We ran r2SCAN on Cd5STe2Se2 (space group C2/m) and found that its volume is 24.6 Å³ per atom.